{"compound": "hexagonal Ca2MgRh3", "space_group": "P63/mmc", "method": "MACE-MPA-0 (machine-learned potential)", "c44 [GPa]": 21.75, "VRH Poisson's ratio": 0.338, "polycrystalline longitudinal sound velocity [km s⁻¹]": 4.558, "v_t (polycrystal) [km s⁻¹]": 2.255, "θ_D^el [K]": 282.1}
{"compound": "gallium-III", "space_group": "I4/mmm", "system": "(110) facet, d_slab = 18.0 Å", "method": "DFT-LDA", "remark": "doubtful: it includes the strain energy of another functional's geometry", "surface energy γ [J/m2]": 0.77, "observed": "Ga (Cmce): mean surface energy 0.77 J/m² (293 K)"}
{"compound": "cubic Zr6AuSn", "space_group": "Pm-3", "system": "neutral Sn-on-Au antisite defect (Sn_{Au}), 32-atom supercell, referenced to the pure elements", "method": "r²SCAN+SOC", "remark": "doubtful: it includes the strain energy of another functional's geometry", "E_form [eV]": 0.11}
{"compound": "orthorhombic Zr4N", "space_group": "Cmce", "system": "(110) facet, d_slab = 5.6 Å", "method": "DFT (r2SCAN)", "vacuum work function [eV]": 3.33}